LAK run on ordered Ba₂.₅Sr₀.₅TaN₃ (Amm2, #38) (remark: doubtful: it includes the strain energy of another functional's geometry) finished: mixing energy relative to Sr₃TaN₃ and Ba₃TaN₃ in the Cmcm structure = 16.16 meV/atom
r2SCAN meta-GGA run on ordered Ba₁.₅Sr₁.₅TaN₃ (Pm, #6) (remark: doubtful: the cell and its end members may not have kept one structure) finished: mixing energy relative to Sr₃TaN₃ and Ba₃TaN₃ in the Cmcm structure = 19.17 meV/atom